At the WC level, CrPd14Ag [P4/mmm] shows a density of states N(E) averaged over approximately E$_{F}$ ± 0.4 eV of 1.417 states/eV per atom, a spin polarization near E$_{F}$ of 18.84 % and a maximum local spin moment of 2.877 μ_B. At the vdW-DF2 level, the point defect Sb$_\text{P}$ (4-fold site) in CaBe2Ge2-type ThCo$_{2}$P$_{2}$ (sublattice concentration 1/12) shows a density of states N(E) averaged over approximately E$_{F}$ ± 0.4 eV of 0.525 states/eV per atom, a spin polarization near E$_{F}$ of 1.44 %, a cell spin magnetic moment of 3.85 μ_B and a maximum local spin moment of 0.786 μ_B. According to HISS, WInO4 [P21/c] has a density of states N(E) averaged over approximately E$_{F}$ ± 0.4 eV of 0.294 states/eV per atom. According to GAM, the point defect Al$_\text{i}^{×}$ in tetragonal Ga-Al compound Ga$_{2}$Al [P4/mmm] (54-atom host supercell) has a density of states N(E) averaged over approximately E$_{F}$ ± 0.4 eV of 0.377 states/eV per atom.